Simulation summary

[PET-MAD-S 1.6 (machine-learned potential)] orthorhombic ordered Ba0.8Sr0.2ZrO3 (#65), ε_biax = +2.25% in the (001) plane: V/N = 15.2 Å^3/atom
[PET-OMAD-S (machine-learned potential)] rhombohedral Ti4NbN5 (#166): V/N = 9.5 Å^3/atom
[PBEsol] LiCuZr4Sb6 (I-42m): V/N = 21.8 Å^3/atom
[PBEsol] GeSb2Te4 (I-4m2): V/N = 30.7 Å^3/atom